First-principles data

Calculations on Rb$_{3}$ZnCl$_{6}$ [Cmc2$_{1}$] with r2SCAN+rVV10 yield a mean Bader basin volume (Rb) of 28.6 Å³, a mean Bader basin volume (Zn) of 11.9 Å³ and a mean Bader basin volume (Cl) of 34.6 Å³.

Calculations on Nb$_{6}$VW$_{2}$ [C2/m] with r²SCAN yield an absorption of a small sphere in water (400 to 700 nm) of 12 μm²/μm³ and an absorption of a small sphere in water (700 to 1350 nm) of 4.4 μm²/μm³.